DFT results

formula	symmetry	method	remark	energy of mixing from CsCdCl3 and CsCdBr3 in the Pm-3m structure [meV/atom]
tetragonal CsCdBr$_2$Cl	P4/mmm	PET-OMAD-S (machine-learned potential)	doubtful: the cell and its end members may not have kept one structure	4.144